Simulation summary

## cubic Mg-Zr-Pt-Ga compound MgZrPtGa (F-43m, cubic)
r2SCAN results
zirconium 4d occupation number per atom: 3.3
DOS-weighted average of E − EF over occupied Zr 4d states: -2.94 eV
platinum 5d occupation number per atom: 9.0
DOS-weighted average of E − EF over occupied Pt 5d states: -3.95 eV
gallium 4s occupation number per atom: 1.4
DOS-weighted average of E − EF over occupied Ga 4s states: -7.03 eV

## Nb2SiSe4 (P21/c)
r2SCAN+rVV10 results
niobium 4d occupation number per atom: 4.2
normalized first moment of the occupied Nb 4d projected density of states about the VBM: -3.18 eV
silicon 3p occupation number per atom: 2.5
selenium 4p occupation number per atom: 4.3
normalized first moment of the occupied Se 4p projected density of states about the VBM: -3.81 eV

## tetragonal Hf-W-Ga compound Hf2WGa2 (P4/mbm, tetragonal)
r2SCAN results
gallium 4p occupation number per atom: 2.4
DOS-weighted average of E − EF over occupied Ga 4p states: -2.66 eV

## Ra2TaMoO6 (Fm-3m)
r2SCAN+U results
tantalum 5d occupation number per atom: 2.5
normalized first moment of the occupied Ta 5d projected density of states about the VBM: -4.79 eV
molybdenum 4d occupation number per atom: 4.1
normalized first moment of the occupied Mo 4d projected density of states about the VBM: -3.09 eV
oxygen 2p occupation number per atom: 5.1
normalized first moment of the occupied O 2p projected density of states about the VBM: -3.49 eV

## monoclinic CoAlTeO6 (C2/c, monoclinic)
r2SCAN+U results
cobalt 3d occupation number per atom: 6.7
normalized first moment of the occupied Co 3d projected density of states about the VBM: -4.91 eV
aluminum 3p occupation number per atom: 0.6
normalized first moment of the occupied Al 3p projected density of states about the VBM: -4.07 eV
tellurium 5s occupation number per atom: 0.7
normalized first moment of the occupied Te 5s projected density of states about the VBM: -9.69 eV

## orthorhombic Na2LiAgCl4 (sodium lithium silver chloride) (Imma, orthorhombic)
r2SCAN results
silver 4d occupation number per atom: 9.9
normalized first moment of the occupied Ag 4d projected density of states about the VBM: -1.51 eV
chlorine 3p occupation number per atom: 5.7
normalized first moment of the occupied Cl 3p projected density of states about the VBM: -2.53 eV

## tetragonal LaAg2SnSi (lanthanum silver tin silicide) (I4mm, tetragonal)
r2SCAN results
lanthanum 5d occupation number per atom: 2.2
DOS-weighted average of E − EF over occupied La 5d states: -2.40 eV
lanthanum 4f occupation number per atom: 0.2
DOS-weighted average of E − EF over occupied La 4f states: -1.66 eV
silver 4d occupation number per atom: 9.7
DOS-weighted average of E − EF over occupied Ag 4d states: -5.37 eV

## cubic K3MoF6 (potassium molybdenum fluoride) (Fm-3m, cubic)
r2SCAN+U results
potassium 3p occupation number per atom: 6.0
normalized first moment of the occupied K 3p projected density of states about the VBM: -13.10 eV
molybdenum 4d occupation number per atom: 3.9
normalized first moment of the occupied Mo 4d projected density of states about the VBM: -2.49 eV
fluorine 2p occupation number per atom: 5.7
normalized first moment of the occupied F 2p projected density of states about the VBM: -4.24 eV

## tetragonal Ba4Ce3O10 (barium cerium oxide) (I4/mmm, tetragonal)
r2SCAN results
oxygen 2p occupation number per atom: 4.9
normalized first moment of the occupied O 2p projected density of states about the VBM: -1.44 eV

## hexagonal LaAuSi (lanthanum gold silicide) (P-6m2, hexagonal)
r2SCAN results
lanthanum 5d occupation number per atom: 2.0
DOS-weighted average of E − EF over occupied La 5d states: -2.49 eV
lanthanum 4f occupation number per atom: 0.2
DOS-weighted average of E − EF over occupied La 4f states: -1.86 eV
gold 5d occupation number per atom: 9.5
DOS-weighted average of E − EF over occupied Au 5d states: -5.33 eV

## Na3Tl3PbCl8 (R-3m)
r2SCAN+rVV10 results
chlorine 3p occupation number per atom: 5.6
normalized first moment of the occupied Cl 3p projected density of states about the VBM: -1.75 eV

## SnAs2O7 (P21/c)
r2SCAN results
arsenic 4p occupation number per atom: 1.2
normalized first moment of the occupied As 4p projected density of states about the VBM: -4.50 eV
oxygen 2p occupation number per atom: 5.0
normalized first moment of the occupied O 2p projected density of states about the VBM: -2.05 eV

## monoclinic Tl2LaPuSe4 (thallium lanthanum plutonium selenide) (P2/m, monoclinic)
r2SCAN+rVV10 results
thallium 6s occupation number per atom: 1.9
normalized first moment of the occupied Tl 6s projected density of states about the VBM: -4.63 eV
thallium 6p occupation number per atom: 0.9
lanthanum 5d occupation number per atom: 1.8
lanthanum 4f occupation number per atom: 0.2
normalized first moment of the occupied La 4f projected density of states about the VBM: -1.63 eV

## tetragonal Ba-Pd-Cu-Ga compound Ba2Pd4CuGa3 (P-4m2, tetragonal)
r2SCAN results
gallium 4s occupation number per atom: 1.4
DOS-weighted average of E − EF over occupied Ga 4s states: -6.32 eV
gallium 4p occupation number per atom: 2.2
DOS-weighted average of E − EF over occupied Ga 4p states: -2.63 eV

## monoclinic Y-Co-Sn compound Y3CoSn (P2_1/m, monoclinic)
r2SCAN results
yttrium 4d occupation number per atom: 2.1
DOS-weighted average of E − EF over occupied Y 4d states: -1.63 eV
cobalt 3d occupation number per atom: 7.8
DOS-weighted average of E − EF over occupied Co 3d states: -1.94 eV
tin 5s occupation number per atom: 1.3
DOS-weighted average of E − EF over occupied Sn 5s states: -7.54 eV

## monoclinic La2NiSnN (lanthanum nickel tin nitride) (P2_1/m, monoclinic)
r2SCAN results
tin 5s occupation number per atom: 1.4
DOS-weighted average of E − EF over occupied Sn 5s states: -7.07 eV
tin 5p occupation number per atom: 3.1
DOS-weighted average of E − EF over occupied Sn 5p states: -1.58 eV
nitrogen 2p occupation number per atom: 4.0
DOS-weighted average of E − EF over occupied N 2p states: -3.32 eV

## tetragonal Ac4SiS3 (I4/mmm, tetragonal)
r2SCAN+rVV10 results
actinium 6d occupation number per atom: 2.1
actinium 5f occupation number per atom: 0.3
DOS-weighted average of E − EF over occupied Ac 5f states: -3.34 eV
silicon 3p occupation number per atom: 3.0
DOS-weighted average of E − EF over occupied Si 3p states: -1.73 eV
sulfur 3p occupation number per atom: 4.5

## CeSbTe (P4/nmm)
r2SCAN+rVV10 results
cerium 5d occupation number per atom: 2.1
cerium 4f occupation number per atom: 1.2
DOS-weighted average of E − EF over occupied Ce 4f states: -0.33 eV
antimony 5s occupation number per atom: 1.6
DOS-weighted average of E − EF over occupied Sb 5s states: -9.16 eV
antimony 5p occupation number per atom: 3.3

## Ba6BiAs2P (P21/c)
r2SCAN+rVV10 results
barium 5p occupation number per atom: 6.0
normalized first moment of the occupied Ba 5p projected density of states about the VBM: -13.23 eV
bismuth 6s occupation number per atom: 1.8
normalized first moment of the occupied Bi 6s projected density of states about the VBM: -9.15 eV
bismuth 6p occupation number per atom: 4.9
normalized first moment of the occupied Bi 6p projected density of states about the VBM: -0.61 eV

## tetragonal Ta-Nb-V compound Ta3Nb4V (P4/mmm, tetragonal)
r2SCAN results
tantalum 5d occupation number per atom: 4.0
DOS-weighted average of E − EF over occupied Ta 5d states: -1.67 eV
niobium 4d occupation number per atom: 4.3
DOS-weighted average of E − EF over occupied Nb 4d states: -1.77 eV
vanadium 3d occupation number per atom: 3.8
DOS-weighted average of E − EF over occupied V 3d states: -1.54 eV

## orthorhombic Rb-Au-Bi compound Rb2AuBi (Cmcm, orthorhombic)
r2SCAN+rVV10 results
bismuth 6p occupation number per atom: 4.3
normalized first moment of the occupied Bi 6p projected density of states about the VBM: -1.26 eV

## tetragonal Zr2Cu4As5 (zirconium copper arsenide) (I4/mmm, tetragonal)
r2SCAN results
zirconium 4d occupation number per atom: 3.1
DOS-weighted average of E − EF over occupied Zr 4d states: -3.39 eV
copper 3d occupation number per atom: 9.7
DOS-weighted average of E − EF over occupied Cu 3d states: -3.43 eV
arsenic 4s occupation number per atom: 1.6
DOS-weighted average of E − EF over occupied As 4s states: -11.94 eV

## trigonal Nb3TeI7 (P3m1, trigonal)
r2SCAN+rVV10 results
niobium 4d occupation number per atom: 4.2
normalized first moment of the occupied Nb 4d projected density of states about the VBM: -2.06 eV
tellurium 5s occupation number per atom: 1.8
normalized first moment of the occupied Te 5s projected density of states about the VBM: -10.84 eV
tellurium 5p occupation number per atom: 4.1
normalized first moment of the occupied Te 5p projected density of states about the VBM: -2.44 eV

## orthorhombic Lu2RuB6 (lutetium ruthenium boride) (Pbam, orthorhombic)
r2SCAN results
boron 2p occupation number per atom: 2.5
DOS-weighted average of E − EF over occupied B 2p states: -4.75 eV

## monoclinic KAc(NH2)4 (C2/c, monoclinic)
r2SCAN results
potassium 3p occupation number per atom: 6.0
normalized first moment of the occupied K 3p projected density of states about the VBM: -12.83 eV
actinium 6d occupation number per atom: 1.1
normalized first moment of the occupied Ac 6d projected density of states about the VBM: -2.24 eV
actinium 5f occupation number per atom: 0.4
normalized first moment of the occupied Ac 5f projected density of states about the VBM: -1.79 eV

## Cs4CeY3Se8 (R-3m)
r2SCAN+rVV10 results
cesium 5p occupation number per atom: 6.0
normalized first moment of the occupied Cs 5p projected density of states about the VBM: -9.67 eV
cerium 5d occupation number per atom: 1.7
cerium 4f occupation number per atom: 1.2
normalized first moment of the occupied Ce 4f projected density of states about the VBM: -0.22 eV
yttrium 4d occupation number per atom: 1.7

## Sr2Au5Al (I4mm)
r2SCAN results
gold 5d occupation number per atom: 9.8
DOS-weighted average of E − EF over occupied Au 5d states: -4.75 eV
aluminum 3p occupation number per atom: 2.6
DOS-weighted average of E − EF over occupied Al 3p states: -3.39 eV

## triclinic C4H12BN (P-1, triclinic)
r2SCAN+rVV10 results
carbon 2p occupation number per atom: 3.1
normalized first moment of the occupied C 2p projected density of states about the VBM: -3.71 eV
hydrogen 1s occupation number per atom: 0.7
normalized first moment of the occupied H 1s projected density of states about the VBM: -3.87 eV
boron 2p occupation number per atom: 2.3
normalized first moment of the occupied B 2p projected density of states about the VBM: -1.59 eV

## tetragonal Hf-Nb-Sn compound Hf2NbSn (P4/mmm, tetragonal)
r2SCAN results
tin 5p occupation number per atom: 3.0
DOS-weighted average of E − EF over occupied Sn 5p states: -3.13 eV

## trigonal RbInThBr6 (rubidium indium thorium bromide) (P-31c, trigonal)
r2SCAN+rVV10 results
rubidium 4p occupation number per atom: 6.0
normalized first moment of the occupied Rb 4p projected density of states about the VBM: -9.95 eV
indium 5s occupation number per atom: 2.0
normalized first moment of the occupied In 5s projected density of states about the VBM: -1.84 eV
indium 5p occupation number per atom: 0.8
thorium 6d occupation number per atom: 2.1

## orthorhombic Mo2Ir3B5 (molybdenum iridium boride) (Imm2, orthorhombic)
r2SCAN results
molybdenum 4d occupation number per atom: 5.1
DOS-weighted average of E − EF over occupied Mo 4d states: -3.75 eV
iridium 5d occupation number per atom: 7.8
DOS-weighted average of E − EF over occupied Ir 5d states: -4.03 eV
boron 2p occupation number per atom: 2.4
DOS-weighted average of E − EF over occupied B 2p states: -5.20 eV

## triclinic BaCuPd2F8 (barium copper palladium fluoride) (P-1, triclinic)
r2SCAN+U results
fluorine 2p occupation number per atom: 5.7
normalized first moment of the occupied F 2p projected density of states about the VBM: -4.27 eV